Formula	Symmetry	Case	Functional	Remark	Result
the gas-phase reaction CH3NCHC(CH2)OH → CH2CCHNCH2 + H2O	-	-	PBE0-D3(BJ)	the same calculation in ωB97M-V missed its lab check on main-group barriers	ΔH‡(298 K), single step 334.2 kJ/mol; activation entropy ΔS‡ at 298 K, 1 bar, one step -3 J/(mol K)
hydrogen interstitial (H_i) in a-In-Ga-Zn-O with In:Ga:Zn = 3:1:1	-	charge +1, hydroxyl O bonded to In at 2.14, 2.25 and 2.40 Å, next O at 1.78 Å from H	r2SCAN meta-GGA	a learned potential made the glass; this method's wavenumbers just missed their lab check	ω(O-H), harmonic stretch 3243 1/cm; O–H bond distance 0.990 Å; QTAIM charge of H 0.62 e
SiH₃N(CH₃)₂ adsorption on Ni-terminated δ-Ni₂Si(100), axes ordered b < a < c	-	-	rev-vdW-DF2	some starts fell apart, so it may be short-lived	change in zero-point vibrational energy (ZPVE) upon adsorption 0.01 eV; net Bader charge of the adsorbate 0.03 e; adsorption-induced work function change at a coverage of one adsorbate per 1.05 nm² -0.70 eV; upper end of the adsorbate's harmonic vibrational spectrum 3031 1/cm
peroxide defect formed by hole self-trapping (charge state +2) in amorphous In-Ga-Zn-O (In:Ga:Zn = 1:1:2)	-	on atoms within a few angstroms of one oxygen site at the valence band top, originally bonded to gallium at 1.84 Å and zinc at 1.91 and 1.97 Å	HISS	a learned potential made the glass; not checked against measurements, and a related check on crystals missed; one site in one model	trap depth Ec − Et (2+/0) 2.20 eV; trap level Et − Ev (2+/0) 1.12 eV
electron-impact fragmentation of AlHCl gas into the cation AlCl⁺ and the atomic anion H⁻	-	-	PBE0-D3(BJ)//ωB97X-D3(BJ)	not checked against measurements	minimum energy thermochemically required for the reaction at 0 K 10.09 eV
bare TiN(100) versus amorphous SiO2 with 4.1 OH per nm²	-	initial uptake of tricarbonyl(trimethylenemethane)ruthenium after the inhibitor acetylacetone (enol) (100 Pa; a layer with a one-molecule gap in each cell wherever it stays), precursor at 10 Pa	transition-state theory on rev-vdW-DF2//r2SCAN+rVV10 (no better than guessing on published processes)	this method missed its lab check on sticking probabilities; first steps on ideal surfaces, not a film's selectivity; one patch of a glass that a learned potential made; the reference surface relaxed to a lower form; the slab has a lower form; this approach missed its lab check on selectivity; uptake on TiN(100) may be too low	log₁₀ of the uptake-rate ratio of TiN(100) to SiO₂ at 150 °C -26.2
amorphous In2O3	-	O atom (bonded to 4 In; 3.21 Å from the defect) at interstitial H (charge -1; as H on metal; nearest metals In at 1.8 Å, In at 1.9 Å, In at 3.2 Å, In at 3.3 Å and In at 3.4 Å)	LAK on r2SCAN geometries	such values missed their lab check; a learned potential made the glass; usually not the lowest form at this charge; includes a lasting rearrangement of the glass	¹⁷O quadrupole coupling C_Q (eQV_zz/h) -3.17 MHz
diamond cubic Si	Fd-3m	B on Si's site next to Ge on Si's site, charge -1, C3v symmetry, local vibrational mode: the highest of 2, 2-fold degenerate	RPBE at r2SCAN's lattice	-	ω_harm (64-site cell, 1 k-point) 636 1/cm
h-BN	P6₃/mmc	Al incorporated on the B sublattice	r2SCAN+rVV10 with HSE06 band edges	a further charge may be stable	upper limit of the stable charge-state range 1 e; minimum stable charge state -2 e
aqueous-phase scission of the Si-O linkage by HF₂⁻ in the Si(CH₃)₂(OH)-OSiH₃ cluster representing an organosilicate low-κ dielectric	-	3 additional explicit water molecules, 1 M etchant, associative mechanism	LC-ωPBE-D3(BJ)/SMD//B3LYP-D4	this method missed its lab check	ΔG of the reactant complex vs. separated reactants (25 °C) 21.3 kJ/mol; ΔG‡(TS1) vs. separated reactants (Si–F formation, 25 °C) 76.7 kJ/mol; free energy of the adduct intermediate relative to the isolated reactants at 25 °C 70.1 kJ/mol; G_rel of transition state 2 (H transfer and Si–O bond rupture, 25 °C, zero at the isolated reactants) 70.0 kJ/mol; Gibbs energy ΔG of the post-reactive complex relative to the reactants at infinite separation (25 °C) 25.7 kJ/mol
germanium dangling bond with two Si back-bonds and one Ge back-bond near the SiO₂/Si₀.₅Ge₀.₅(001) interface, Si₀.₅Ge₀.₅ relaxed	-	0.5 Å into the Si0.5Ge0.5 from interface 2, total charge 0, reaction: Ge• + H2 → Ge-H + H	r2SCAN meta-GGA	one path at one site in one model; the released atom ends up bonded, not free; the reactants have a lower arrangement; only H's modes are counted, with one too many at the saddle; the same calculation in HSE06 missed its lab check	zero-point energy correction to the forward activation energy, with hydrogen -0.081 eV; zero-point vibrational energy (ZPVE) correction to the forward barrier height, deuterium case -0.057 eV; zero-point contribution to the barrier of the back reaction with hydrogen -0.096 eV; ZPE correction to the reverse activation energy (D) -0.068 eV; reaction-energy shift from zero-point motion for ¹H 0.015 eV; ZPE correction to the reaction energy (D) 0.011 eV
gaseous thd	-	name: the neutral radical of the 2,2,6,6-tetramethyl-3,5-heptanedionato ligand	ωB97M-V//ωB97X-D3(BJ)	not checked against measurements	ionisation energy (vertical) 9.30 eV; adiabatic ionization potential with rearrangement of the cation 6.04 eV; vertical electron affinity (VEA) 2.33 eV; vertical electron detachment energy of the anion 3.12 eV
a-Si₃N₄ with 4.3 NH₂/nm² and 4.3 NH/nm²	-	reaction WF6 → WF5* + F* (opening one of the surface's Si-N bonds), 1.16 nm² periodic slab model	r2SCAN+rVV10	not checked against measurements; its edge-sharing tetrahedra may be unusually reactive; one patch of a glass that a learned potential made; the slab has a lower form	adsorbed-product state energy with respect to the isolated reactants -1.63 eV
CH2CC adsorbed on Ir(211)	-	-	optB88-vdW//rev-vdW-DF2	the same calculation in rev-vdW-DF2 missed its lab check	formation energy referenced to gas-phase CH₄ and H₂ 2.50 eV
bare CoSi2(111), ending in a Si-Co-Si trilayer	-	intact adsorbed trisilylamine, coverage 0.91 per nm²	r2SCAN on r2SCAN+rVV10 geometries	at best metastable, as a reacted form is lower	post-adsorption work function φ 4.28 eV
polar Pca2₁ Hf₀.₅Zr₀.₅O₂ with cation-site fractions of 12.5% Al and 12.5% Ta	-	stress-free, one Hf₁₂Zr₁₂Al₄Ta₄O₆₄ SQS, homogeneous ferroelectric reversal, oxygen shifting across the cation planes via the Pbcm phase	DFT-LDA	the same calculation in r2SCAN+rVV10 missed its lab check; real films switch at far lower fields	intrinsic coercive field from the maximum slope of the switching path, forward 14.7 MV/cm; Ec (intrinsic, max. path slope, backward) 15.4 MV/cm